Computed values

| crystal | case | theory | remark | shortest N_ads–Co_surf bond distance [angstrom] | largest change in W–N bond distance upon adsorption [angstrom] | largest change in C–N bond distance upon adsorption [angstrom] | largest change in C–H bond distance upon adsorption [angstrom] |
|---|---|---|---|---|---|---|---|
| W(NtBu)2(NMe2)2 adsorbed on bare Co(0001) | adsorbed as the whole molecule, 0.68 per square nanometre | r2SCAN+rVV10 | the program warned about an electronic state | 2.01 | 0.086 | 0.043 | 0.014 |